Simulation summary

DFT-PBEsol gives the band of the rock of CH3 bonded to Si (mixed with the wag of SiH2 bonded to C and Si; the higher in wavenumber of 2 such; 2 modes per cell) at the reacting site before the step SiH2CH3* → SiH* + CH4(g) (at two bonded surface atoms (Si-SiH2CH3 and Si-H)) on Si(110) surface with all other sites capped by H (1.3 nm² cell) (remark: not checked against measurements; rough, from few k-points) an infrared intensity (per cell, summed over both in-plane directions) of 130 km/mol.

DFT-PBEsol predicts that the band of the bend of OH bonded to Si (the lower in wavenumber of 2 such; one mode per cell) at the reacting site after the step O-HfCl3* + H2O → O-HfCl2(OH)* + HCl (earlier: HfCl4 binds at O-H and loses Cl as HCl) on α-cristobalite SiO2(101) slab bearing 4.9 single silanols (≡Si-OH) per square nanometer of surface (1.6 nm² cell) (remark: not checked against measurements; the product may have lower forms; less sure, as it couples to atoms that were held) has an infrared intensity (per cell, field normal to the surface) of 48 km/mol.

rev-vdW-DF2 gives the band of the O-H stretch of hydrogen-bonded OH bonded to two Hf (the 2nd highest in wavenumber of 3 such; one mode per cell) at the reacting site after the step (O)2HfCl2* + H2O → (O)2HfCl(OH)* + HCl (earlier: HfCl4 binds at O-H and loses Cl as HCl, then the grafted group loses Cl as HCl to another O-H) on hydroxylated (-111) surface of monoclinic HfO2 with 2.3 terminal OH/nm² and 2.3 bridging OH/nm² (1.3 nm² cell) (remark: not checked against measurements; the product may have lower forms) an infrared intensity (per cell, field normal to the surface) of 26 km/mol.

DFT-PBEsol predicts that the band of the C-H stretch of CH3 bonded to N (the lower in wavenumber of 2 such; 2 modes per cell) at the reacting site after the step N-H* + SiMe2(NMe2)2 → N-SiMe2(NMe2)* + HNMe2 on β-Si3N4(0001) covered with NH2 (6.0 nm⁻²) and NH (6.0 nm⁻²) (1.5 nm² cell) (remark: not checked against measurements; the product may have lower forms; rough, from few k-points) has an infrared intensity (per cell, summed over both in-plane directions) of 71 km/mol.

DFT-PBEsol predicts that the band of the O-H stretch of hydrogen-bonded OH bonded to two Al (one mode per cell) at the reacting site after the step O-H* + SiCl4 → O-SiCl3* + HCl on hydroxylated (0001) surface of α-Al2O3 at a bridging OH coverage of 15.3 nm⁻² (1.4 nm² cell) (remark: not checked against measurements; the product may have lower forms) has an infrared intensity (per cell, field normal to the surface) of 140 km/mol.

r2SCAN+rVV10 predicts that the band of the Si-Si stretch of SiH3 bonded to Si (mixed with the Ge-Si stretch of SiH2 bonded to Ge and Si; one mode per cell) at the reacting site after the step Si2H6(g) → Si2H5* + H* (at two bonded surface atoms (bare Ge and bare Ge)) on Ge(110) surface with all other sites capped by H (1.4 nm² cell) (remark: not checked against measurements; this method's intensities are noisy on Si and Ge, and weak ones by twofold or more; the product may have lower forms) has an infrared intensity (per cell, field normal to the surface) of 0.8 km/mol.